Cu2AgAl (P4mm) by r²SCAN → volume 14 Å^3/atom